{"formula": "antiferrodistortive strontium titanate", "case": "positive charge carriers (holes)", "xc": "r²SCAN + spin-orbit coupling", "Seebeck coefficient at 300 K (doping 1e+18 per cm³) [μV/K]": 717, "Seebeck coefficient at 300 K (doping 1e+19 per cm³) [μV/K]": 519, "Seebeck coefficient at 300 K (doping 1e+20 per cm³) [μV/K]": 324, "Seebeck coefficient at 300 K (doping 1e+21 per cm³) [μV/K]": 152}
{"formula": "Ge2TeS2", "sg": "Cc", "case": "holes", "xc": "r²SCAN + spin-orbit coupling", "Seebeck coefficient at 300 K (doping 1e+18 per cm³) [μV/K]": 552, "Seebeck coefficient at 300 K (doping 1e+19 per cm³) [μV/K]": 356, "Seebeck coefficient at 300 K (doping 1e+20 per cm³) [μV/K]": 179, "Seebeck coefficient at 300 K (doping 1e+21 per cm³) [μV/K]": 65}
{"formula": "aluminum tantalate", "sg": "Pnc2, orthorhombic", "case": "electron carriers", "xc": "HSE06 + spin-orbit coupling", "Seebeck coefficient at 300 K (doping 1e+18 per cm³) [μV/K]": -758, "Seebeck coefficient at 300 K (doping 1e+19 per cm³) [μV/K]": -560, "Seebeck coefficient at 300 K (doping 1e+20 per cm³) [μV/K]": -363, "Seebeck coefficient at 300 K (doping 1e+21 per cm³) [μV/K]": -173}
{"formula": "Zr2TiNi4Sb4", "sg": "I-42m", "case": "holes", "xc": "HSE06 + spin-orbit coupling", "Seebeck coefficient at 300 K (doping 1e+18 per cm³) [μV/K]": 538, "Seebeck coefficient at 300 K (doping 1e+19 per cm³) [μV/K]": 340, "Seebeck coefficient at 300 K (doping 1e+20 per cm³) [μV/K]": 145, "Seebeck coefficient at 300 K (doping 1e+21 per cm³) [μV/K]": 55}
{"formula": "DyRh3C", "sg": "Pm-3m, cubic", "case": "electron carriers", "xc": "HSE06", "Seebeck coefficient at 300 K (doping 1e+18 per cm³) [μV/K]": -6, "Seebeck coefficient at 300 K (doping 1e+19 per cm³) [μV/K]": -6, "Seebeck coefficient at 300 K (doping 1e+20 per cm³) [μV/K]": -7, "Seebeck coefficient at 300 K (doping 1e+21 per cm³) [μV/K]": -8}
{"formula": "PbBAsO5", "sg": "P31, trigonal", "case": "electron carriers", "xc": "HSE06 + spin-orbit coupling", "Seebeck coefficient at 300 K (doping 1e+18 per cm³) [μV/K]": -582, "Seebeck coefficient at 300 K (doping 1e+19 per cm³) [μV/K]": -385, "Seebeck coefficient at 300 K (doping 1e+20 per cm³) [μV/K]": -195, "Seebeck coefficient at 300 K (doping 1e+21 per cm³) [μV/K]": -48}
{"formula": "La2MgO4", "sg": "Cmce", "case": "electrons", "xc": "HSE06 + spin-orbit coupling", "Seebeck coefficient at 300 K (doping 1e+18 per cm³) [μV/K]": -486, "Seebeck coefficient at 300 K (doping 1e+19 per cm³) [μV/K]": -290, "Seebeck coefficient at 300 K (doping 1e+20 per cm³) [μV/K]": -114, "Seebeck coefficient at 300 K (doping 1e+21 per cm³) [μV/K]": -26}
{"formula": "NaSmSe2", "sg": "R-3m, rhombohedral", "case": "electron carriers", "xc": "HSE06", "Seebeck coefficient at 300 K (doping 1e+18 per cm³) [μV/K]": -515, "Seebeck coefficient at 300 K (doping 1e+19 per cm³) [μV/K]": -319, "Seebeck coefficient at 300 K (doping 1e+20 per cm³) [μV/K]": -140, "Seebeck coefficient at 300 K (doping 1e+21 per cm³) [μV/K]": -37}
{"formula": "tetragonal samarium vanadate", "sg": "I41/amd, tetragonal", "case": "electron carriers", "xc": "HSE06", "Seebeck coefficient at 300 K (doping 1e+18 per cm³) [μV/K]": -502, "Seebeck coefficient at 300 K (doping 1e+19 per cm³) [μV/K]": -306, "Seebeck coefficient at 300 K (doping 1e+20 per cm³) [μV/K]": -130, "Seebeck coefficient at 300 K (doping 1e+21 per cm³) [μV/K]": -34}
{"formula": "CaBO2(OH)", "sg": "P21/c, monoclinic", "case": "electron carriers", "xc": "r²SCAN + spin-orbit coupling", "Seebeck coefficient at 300 K (doping 1e+18 per cm³) [μV/K]": -411, "Seebeck coefficient at 300 K (doping 1e+19 per cm³) [μV/K]": -220, "Seebeck coefficient at 300 K (doping 1e+20 per cm³) [μV/K]": -71}
{"formula": "Ca4P6N12S", "sg": "I-43m", "case": "electrons", "xc": "r²SCAN + spin-orbit coupling", "Seebeck coefficient at 300 K (doping 1e+18 per cm³) [μV/K]": -414, "Seebeck coefficient at 300 K (doping 1e+19 per cm³) [μV/K]": -222, "Seebeck coefficient at 300 K (doping 1e+20 per cm³) [μV/K]": -76, "Seebeck coefficient at 300 K (doping 1e+21 per cm³) [μV/K]": -48}
{"formula": "TiMo2Se4S2", "sg": "P3m1, trigonal", "case": "electron carriers", "xc": "r²SCAN + spin-orbit coupling", "remark": "The undoped crystal's own electrons and holes change the coefficient by 10 μV/K or more up to 10²¹ per cm³ at 300 K, up to 10²¹ at 600 K and up to 10²¹ at 900 K, and the second set's often at heavier doping and lower temperature too. Those values, of which some even have their sign reversed, hang on the overlap, and on giving electrons and holes the same relaxation time. r2SCAN can close a real gap. HSE06 gives these bands a gap of 0.05 eV", "Seebeck coefficient at 300 K (doping 1e+18 per cm³) [μV/K]": -39, "Seebeck coefficient at 300 K (doping 1e+19 per cm³) [μV/K]": -40, "Seebeck coefficient at 300 K (doping 1e+20 per cm³) [μV/K]": -49, "Seebeck coefficient at 300 K (doping 1e+21 per cm³) [μV/K]": -59}